DFT results

MACE-MPA-0 (machine-learned potential) gives HfTiO4 (space group C2/m) (-2.4% biaxial strain in the (001) plane) an E_strain of 11.47 meV atom⁻¹ and an avg. in-plane stress (+ = tension) of -5.878 GPa.

PET-OMat-S (machine-learned potential) predicts that Cu2AlGaO4 (space group Imm2) (-1% biaxial strain in the (001) plane) has an E_strain of 2.687 meV atom⁻¹ and an avg. in-plane stress (+ = tension) of -4.108 GPa.

SCAN predicts that MgZnHfSnO6 (space group R3) (+1.2% uniaxial strain along [0001]) has an E_strain of 0.990 meV atom⁻¹ and a σ_uniaxial (tensile > 0) of 2.611 GPa.

PET-OMAD-S (machine-learned potential) predicts that Ge5Si (space group #164) (-1% biaxial strain in the (0001) plane) has an E_strain of 2.275 meV atom⁻¹ and an avg. in-plane stress (+ = tension) of -1.652 GPa.

PET-OMAD-S+D3(BJ) (machine-learned potential) predicts that zinc-blende InP (space group F-43m) (-0.5% biaxial strain in the (001) plane) has an E_strain of 0.367 meV atom⁻¹ and an avg. in-plane stress (+ = tension) of -0.455 GPa.

DFT-LDA predicts that ordered W0.75Mo0.25O3 (space group #107) (+1% uniaxial strain along [110]) has an E_strain of 0.862 meV atom⁻¹ and a σ_uniaxial (tensile > 0) of 2.179 GPa.

GFN1-xTB (tight binding) gives ordered Si0.5Ge0.5 (space group #51) (+3.6% uniaxial strain along [001]) an E_strain of 7.287 meV atom⁻¹ and a σ_uniaxial (tensile > 0) of 2.872 GPa.

Vashishta (force field) gives 6H-SiC (space group #186) (-0.8% biaxial strain in the (0001) plane) an E_strain of 2.051 meV atom⁻¹ and an avg. in-plane stress (+ = tension) of -3.915 GPa.

rigid-ion Morse (force field) gives ordered Ge0.75Si0.25O2 (space group #71) (-1.2% uniaxial strain along [100]) an E_strain of 1.958 meV atom⁻¹ and a σ_uniaxial (tensile > 0) of -5.771 GPa.

EAM (force field) predicts that Fe2CoNi (space group #10) (-2% uniaxial strain along [010]) has an E_strain of 1.837 meV atom⁻¹ and a σ_uniaxial (tensile > 0) of -2.494 GPa.

MACE-MPA-0 (machine-learned potential) predicts that Hg2Zn5S6Se (space group #160) (-2.25% biaxial strain in the (0001) plane) has an E_strain of 7.804 meV atom⁻¹ and an avg. in-plane stress (+ = tension) of -2.552 GPa.

MACE-MPA-0 (machine-learned potential) predicts that Sr2MnFeO6 (space group P4/mmm) (+1.6% biaxial strain in the (100) plane, other dimensions held) has an E_strain of 6.010 meV atom⁻¹ and an avg. in-plane stress (+ = tension) of 4.905 GPa.

PET-OMAD-S (machine-learned potential) gives La4Sb3 (space group I-43d) (-2.4% uniaxial strain along [111], other dimensions held) an E_strain of 4.514 meV atom⁻¹ and a σ_uniaxial (tensile > 0) of -1.925 GPa.

DFT (PBEsol) gives HfZrNbN3 (space group #156) (+1.5% uniaxial strain along [0001]) (remark: doubtful) an E_strain of 2.489 meV atom⁻¹.

PET-OMat-S+D3(BJ) (machine-learned potential) gives ordered Ba0.5Sr0.5Hf0.5Zr0.5O3 (space group #47) (+1% uniaxial strain along [001]) an E_strain of 1.057 meV atom⁻¹ and a σ_uniaxial (tensile > 0) of 2.321 GPa.

MS2 gives B20 CoSi (space group #198) (+1% biaxial strain in the (001) plane) an E_strain of 2.807 meV atom⁻¹ and an avg. in-plane stress (+ = tension) of 4.384 GPa.